Compound	Space group	System	Functional	Defect formation energy [eV]
monoclinic Cu2HgGeTeSe3	No. 8	neutral Cu vacancy, Cu-rich conditions	r2SCAN+rVV10	0.30
orthorhombic zirconium titanium oxide (ZrTi2O6)	No. 60	neutral O vacancy, O-rich conditions	r²SCAN	5.69
orthorhombic hafnium zirconium zinc nitride (HfZrZnN)	No. 63	neutral Zn vacancy, Zn-rich conditions	r²SCAN	2.21
NdCuS2	P21/c	neutral Cu vacancy, Cu-rich	r²SCAN	0.49
roterbärite (BiCuPdSe3)	-	neutral Se vacancy, Se-rich conditions	r²SCAN	1.99
rutile titanium dioxide	-	neutral O vacancy, O-rich conditions	r2SCAN+U	5.49
rhombohedral silver tin fluoride (Ag6SnF12)	No. 148	neutral Ag vacancy, Ag-rich conditions	r2SCAN+rVV10	1.22
CrB-type ScGa	-	neutral Ga vacancy, Ga-rich conditions	r²SCAN	2.34